Computed values

Task: estimate the DD-r²SCANH result for a neutral As vacancy (site 1 of 2) in Al5As4Sb (Imm2) (30-atom cell) (remark: doubtful).
Answer: net spin moment of the cell 0.500 μB and largest spin moment on one atom 0.048 μB

Q: What does GGA-PBEsol give for the (100) surface plane of PdZn3 (I4/mmm, no. 139) (3.8 Å slab)?
A: The work function is 4.23 eV.

Q: What does HSE give for Pb substituting for Ga (4-fold site) in In4Ga2N5As (P1) (1 in 4)?
A: The substitution energy is 1.68 eV.

Q: What does GGA-PBEsol give for Ca2MgPd2 (Immm, no. 71)?
A: The volume is 22.1 Å³ per atom.

Task: estimate the GGA-PBEsol result for the (11-20) surface plane of Mg4Pd3Au (R-3m, no. 166) (4.5 Å slab).
Answer: surface energy 1.14 J/m²

Q: What does r²SCAN give for a neutral Ag-site vacancy (next to 6 Al and 3 Zr) in ZrAgAl (P31m, no. 157) (calculated in a cell of 27 atoms)?
A: The density of states within about 0.4 eV of the Fermi level is 0.533 states/eV per atom.

Task: estimate the r²SCAN result for Sn5Se5S (C2/m, no. 12).
Answer: lattice constant a 13.04 Å, lattice constant b 5.814 Å, lattice constant c 8.259 Å, density 5.710 g/cm³, mean distance to the nearest neighbour 2.845 Å and β of the conventional cell 108.6 °

Task: estimate the MACE-MPA-0 (machine-learned potential) result for neutral antisite W on the Te sublattice (site 1 of 3) in NbW3S5Te3 (P3m1, no. 156) (36-site supercell, all Δμ = 0 relative to the elemental phases) (remark: doubtful: it includes the strain energy of another functional's geometry).
Answer: formation energy 2.92 eV

Task: estimate the HSE06+D3 result for a sheet of VNICl3 (P-1, no. 2) (1-layer).
Answer: calculated band gap 2.55 eV

Q: What does r²SCAN+SOC give for the (100) surface plane of YIrSi3 (I4mm, no. 107) (8.3 Å slab)?
A: The density of states within about 0.2 eV of the Fermi level is 0.387 states/eV per atom.

Task: estimate the SevenNet-l3i5 (machine-learned potential) result for the (10-10) surface plane of Mg2HfPt3 (P-3m1, no. 164) (11.8 Å slab).
Answer: surface energy 1.16 J/m²

Task: estimate the PET-OMat-S (machine-learned potential) result for a Zn-on-Cd substitution in NaCl-type cadmium selenide (1 in every 16 substituted).
Answer: substitution energy 0.18 eV